Calculated properties

[HSE06] UCuGe in P-6m2, (11-20) surface, 6.1 Å film: total magnetic moment per atom = 1.0 μB per atom
[HSE06] WMnNi2 in I4/mmm, (100) surface, 7.1 Å film: total magnetic moment per atom = 0.7 μB per atom
[PBEsol] VNbO4(010) surface in C2/c, d_slab = 10.0 Å: total magnetic moment per atom = 0.3 μB per atom
[LDA] gamma-LiFeO2 in I41/amd, (001) surface, 6.1 Å film: total magnetic moment per atom = 1.0 μB per atom
[PBEsol+SOC] RhNi3 in I4/mmm: total magnetic moment per atom = 0.7 μB per atom
[PBEsol] Hf6MnVN2 in Amm2: total magnetic moment per atom = 0.2 μB per atom
[PBEsol] ZrNbMn2(110) surface in Fm-3m, d_slab = 8.7 Å: total magnetic moment per atom = 0.5 μB per atom
[r2SCAN] CoAuCu4Sn6 in P-3m1, (10-10) surface, 3.5 Å film: total magnetic moment per atom = 0.1 μB per atom
[PBEsol] Rb2LiCrI6 in P-3m1: total magnetic moment per atom = 0.3 μB per atom
[vdW-DF-C09] RhCo3Ni2(11-20) surface in P3m1, d_slab = 5.1 Å: total magnetic moment per atom = 1.2 μB per atom
[WC] LaYCo2 in Amm2, (010) surface, 4.0 Å film: total magnetic moment per atom = 0.3 μB per atom
[r2SCAN] MgCd2CuO4 in Cmmm: total magnetic moment per atom = 0.1 μB per atom
[LDA] VSnO4(110) surface in I41md, d_slab = 4.6 Å: total magnetic moment per atom = 0.0 μB per atom
[PBEsol] FePt3Ni4(010) surface in Immm, d_slab = 3.7 Å: total magnetic moment per atom = 0.9 μB per atom
[PBEsol] Ti2CoAl(11-20) surface in R3m, d_slab = 5.7 Å: total magnetic moment per atom = 0.1 μB per atom
[PBEsol+SOC] CsVMo2O8 in P-3m1: total magnetic moment per atom = 0.2 μB per atom
[r2SCAN] Sc2Co3Ga(10-10) surface in P63/mmc, d_slab = 4.3 Å: total magnetic moment per atom = 0.7 μB per atom
[HSE06] MnAu4Ag(101) surface in P4/mmm, d_slab = 6.3 Å (remark: not the ground state): total magnetic moment per atom = 0.8 μB per atom
[PBEsol] CoPtNi5(11-20) surface in R3m, d_slab = 5.1 Å: total magnetic moment per atom = 0.8 μB per atom
[r2SCAN+rVV10] MnNiSn(11-20) surface in P63/mmc, d_slab = 8.6 Å: total magnetic moment per atom = 1.4 μB per atom
[PBEsol+SOC] MnNi3 in P63/mmc, (0001) surface, 4.0 Å film: total magnetic moment per atom = 1.4 μB per atom
[HISS] Sr2NiO3Cl(100) surface in P4/nmm, d_slab = 7.6 Å: total magnetic moment per atom = 0.1 μB per atom
[r2SCAN] CrZrTaC3(010) surface in Imm2, d_slab = 4.5 Å: total magnetic moment per atom = 0.5 μB per atom
[PBEsol] LaCoO3(100) surface in Pnma, d_slab = 10.6 Å: total magnetic moment per atom = 0.2 μB per atom